We ran r2SCAN on an O atom (bonded to 1 In and 3 Zn; 2.66 Å from the defect) at an O vacancy holding two H (charge +2; as one H on metal and a hydroxyl; the missing O was bonded to 1 Ga and 3 Zn; nearest metals Zn at 1.8 Å, Zn at 1.9 Å, Zn at 2.7 Å, Ga at 3.1 Å and In at 3.4 Å) in glassy InGaZnO₄ (remark: such values missed their lab check; a learned potential made the glass; the sign means little, as η is near 1) and found that its C_Q (e²qQ/h) of ¹⁷O is 1.81 MHz and its EFG asymmetry parameter η is 0.91.